Calculations on a Si dangling bond (O_3≡Si•) near the nitrided SiO2/Si(001) interface (5.8 Å into the amorphous SiO2 from interface 1, total charge 0, reaction: Si-H → bare Si + H on a nearby anion) with HISS (remark: one path at one site in one model; the same calculation in HSE06 missed its lab check) yield an activation barrier in the forward direction of 3.93 eV, a barrier height for the reverse reaction of 1.28 eV and an EFS − EIS of 2.65 eV.
With B2GP-PLYP-D3(BJ)//ωB97X-D3(BJ), we obtain for gas-phase AlFCl fragmenting into AlCl and atomic fluorine (remark: not checked against measurements) a ΔE_diss(0 K) of 4.64 eV.
With spin-polarized r2SCAN+rVV10 on geometries relaxed without spin, we obtain for a short-circuited Ta(001)/Hf0.5Zr0.5O2(001)/Ta(001) capacitor with the film in the ferroelectric Pca2_1 phase (8 cation planes thick, ordered alloy, bcc Ta strained to fit the film, abrupt single-domain model, polarization counted from cubic fluorite) (remark: the same calculation in r2SCAN+rVV10 missed its lab check; includes any change in the interface's bonding) an electron barrier change ΔΦn upon polarization switching (away from the electrode minus toward it) of 0.36 eV.
Calculations on the gas-phase dissociative electron attachment e⁻ + Mo(Me-amd)2 → Mo(Me-amd)⁻ + Me-amd (Me-amd: N,N'-dimethylacetamidinato) with B2GP-PLYP-D3(BJ)//ωB97X-D3(BJ) (remark: not checked against measurements; a ground state's spin is unsure) yield a 0 K thermochemical limit for the reaction of 4.68 eV.
Calculations on the reaction SiMe3(NEt2) → SiMe3* + NEt2* (SiMe3(NEt2) = (diethylamino)trimethylsilane) on bare TiN(100) (1.16 nm² cell, gas at 10 Pa) with transition-state theory on rev-vdW-DF2//r2SCAN+rVV10 (remark: this method missed its lab check on sticking probabilities; the product can fall back, so it assumes a further step that takes 1 s; with estimated vibrations) yield a log10 of the site-normalised net rate (s⁻¹) at 150 °C, parallel reactions not considered of -14.0, a log10 of the site-normalised net rate (s⁻¹) at 250 °C, parallel reactions not considered of -14.1, a log10 of the site-normalised net rate (s⁻¹) at 350 °C, parallel reactions not considered of -14.2 and a log10 of the site-normalised net rate (s⁻¹) at 450 °C, parallel reactions not considered of -14.2.
With ωB97M-V//ωB97X-D3(BJ), we obtain for gaseous W(CO)4(OH2)⁺ (cation of: aquatetracarbonyltungsten) a multiplicity of the most stable spin state of 2.
With r²SCAN, we obtain for Al_i migration in tetragonal GeO2 (path: the lowest for long-range travel along one line, charge +3) (remark: not checked against measurements) a migration barrier of 0.54 eV, a migration volume (positive if pressure raises the barrier) of 1.9 Å^3, a biaxial strain sensitivity of the activation energy for migration, (001) plane, tension positive of -38 meV/% and a strain derivative of the migration barrier for uniaxial stress along [100] (tensile strain positive) of -10 meV/%.
Calculations on the reaction O-H* + Si(nPr)Cl3 → O-Si(nPr)Cl2* + HCl (first ligand exchange) on amorphous SiO2 with a surface OH concentration of 4.1 per nm² (1.45 nm² cell) with ωB97M-V//r2SCAN+rVV10 with a CCSD(T) cluster correction (remark: r2SCAN+rVV10 missed its lab check on barriers; a higher saddle may lie on the way; one patch of a glass that a learned potential made) yield an activation energy from the adsorbed state of 1.42 eV, an apparent activation energy (TS relative to the separated reactants) of 0.57 eV, a reverse reaction barrier relative to the adsorbed product state of 1.30 eV and an Ea,overall incl. desorption (largest energy increase from any state to a later one) of 1.42 eV.
With ωB97X-D3(BJ), we obtain for gaseous PdOCl⁻ (triplet, anion of: chlorooxopalladium) a zero-point energy EZP of 0.079 eV.
Calculations on near-interfacial H_i defect in an a-HfO2/a-InGa3Zn2O8 stack (1.1 Å into the amorphous InGa3Zn2O8 from interface 1, bonded to 1 O at charge +1, bonded to 2 Zn at charge -1, Fermi level at the VBM of amorphous InGa3Zn2O8, against H2 molecules) with r²SCAN (remark: one site in one model; not checked against measurements) yield an E^f (q = +1) of -2.64 eV and an E^f (q = -1) of 3.11 eV.
Calculations on interstitial P in wurtzite InN [P63mc] with DD-RSH-CAM + a hydrogenic model with r2SCAN's band mass (remark: an unsure finite-size correction; a lower state may be missing; this method missed its lab check) yield an E(+/0) - E_VBM of 0.68 eV and an E_CBM - E(+/0) of 0.00 eV.
With r2SCAN+rVV10, we obtain for Mo(CO)6 adsorbed on a full inhibitor layer of benzaldehyde (bound by benzaldehyde → C7H5O* + ½ H2; 2.0 per nm²), less one molecule per cell, on bare W(110) slab (1.48 nm² cell) (remark: not checked against measurements; the adsorbed molecule has taken so much charge that it has all but reacted) a molecular ΔE_ads (negative for binding) of -5.40 eV.
With HSE06 on r2SCAN geometries, we obtain for an O atom (bonded to 2 In, 1 Ga and 1 Zn at 2.00 to 2.35 Å) in amorphous indium gallium zinc oxide with an atomic ratio of In:Ga:Zn = 3:2:1 (defect-free, quenched sample 2) (remark: such values missed their lab check; a learned potential made the glass) a ¹⁷O quadrupole coupling constant (C_Q) of 4.18 MHz.
Calculations on centrosymmetric orthorhombic (Pbcn) HfO2 with In dopants on 3.12% and Ta dopants on 3.12% of the metal sites (stress-free, one quasi-random Hf30InTaO64 cell) with LDA (remark: not checked against measurements) yield a relative energy with respect to the ferroelectric Pca2_1 phase of 111.9 meV per formula unit.
With LDA on r2SCAN+rVV10 geometries, we obtain for a free-standing (010) film of 6 cation layers cut from non-polar orthorhombic (Pbcn) Hf0.5Zr0.5O2 (indexed on a 4.9 × 5.7 × 5.2 Å cell, Hf and Zr in alternate planes, with 1 H2O taken up on each face per 26 Å² cell) (remark: not checked against measurements; it may have no barrier to the lower form; sensitive to the arrangement of H; only metastable) an absolute electrostatic potential energy difference between the vacuum regions on either side of the slab of 0.41 eV.
Calculations on the reaction SnH4(g) → SnH3* + H* (dissociative adsorption; SnH3 goes to the Si adatom and H to the Si rest atom) at an adatom and the nearest rest atom (bare Si and bare Si) on clean adatom-covered Si(111)-(2×2) surface (1.54 nm² cell) with r2SCAN+rVV10 (remark: not checked against measurements) yield a reactant adsorption energy (negative if bound) of -0.28 eV and a reaction energy ΔE, separated reactants → product, at the most favorable site found of -2.26 eV.